- SiPb (Fm-3m, No. 225): DFT-PBE density 7.756 g/cm³, mean distance to the nearest neighbour 2.931 Å, lattice constant a 5.863 Å, mean distance from the Pb site to its 6 nearest neighbours 2.931 Å
- titanium monosilicide (Cmmm, No. 65): PET-MAD-S 1.6 (machine-learned potential) lowest optical phonon at the zone centre (negative if imaginary) 157.3 cm⁻¹
- 2H-tungsten diselenide, under biaxial strain of -2% in the (0001) plane: PBE+D3(BJ) lattice constant a 3.212 Å, lattice constant c 12.87 Å, density 9.869 g/cm³, mean distance to the nearest neighbour 2.523 Å, shortest distance from Se to its first shell of neighbours 2.523 Å, longest distance from Se to its first shell of neighbours 2.523 Å; vs experimental value: unstrained WSe2 (P63/mmc): a = 3.28 Å; unstrained WSe2 (hexagonal, P63/mmc): density 9 g/cm³
- TaB2 (P63/mmc): MACE-MPA-0 (machine-learned potential) (remark: without LO-TO splitting) highest zone-center phonon 805 cm⁻¹
- ordered MgS0.5Te0.5 (R3m, No. 160): DFT-PBE density 3.052 g/cm³, mean distance to the nearest neighbour 2.557 Å, lattice constant a 4.297 Å, lattice constant c 21.26 Å, mean distance from the Mg site to its 4 nearest neighbours 2.648 Å
- Sn3Se4S2, 2D sheet, +2% in-plane uniaxial strain perpendicular to the shortest lattice vector: DFT-PBEsol ionization energy 6.22 eV
- ordered Sn0.5Ge0.5O (P4/nmm, No. 129), +1.5% biaxial strain parallel to (001), zero out-of-plane strain: HSE06@PBE calculated band gap 1.77 eV
- Mn2YBaO5 (P4/mmm, No. 123): DFT (r2SCAN) (remark: not the ground state; doubtful: it includes the strain energy of another functional's geometry) formation energy -2.82 eV per atom
- wurtzite MgO (P63mc), at 4.5 GPa: PW91 hole mass (harmonic mean over directions) 0.872 m_e
- hexagonal iron germanide, ferromagnetic: TPSS magnetic moment 0.69 μB per atom; vs experimental value: FeGe (B20, P213): saturation moment per atom 0.5 μB (bulk, field-saturated helimagnet)
- ilmenite-type manganese metastannate, uniaxial [1-100] strain of +1.5%: DFT-PBEsol magnetic moment 0.00 μB per atom
- ordered CdSe0.25S0.25Te0.5 (P2/m, No. 10): MACE-MPA-0 (machine-learned potential) formation energy -0.38 eV per atom
- NbTi3O8 (P2/m), +4.5% shear strain between [010] and [001]: DFT-PBE mean distance to the nearest neighbour 1.965 Å, shortest distance from O to its first shell of neighbours 1.930 Å, longest distance from O to its first shell of neighbours 2.065 Å
- TiSiC2 (R3m): optB88-vdW formation energy -0.20 eV per atom
- La3TlC (Pm-3m): SCAN density of states within about 0.2 eV of the Fermi level 0.529 states/eV per atom
- Ni3Sb2PCl (C2), -3% uniaxial strain along [001]: rev-vdW-DF2 density of states within about 0.4 eV of the Fermi level 0.513 states/eV per atom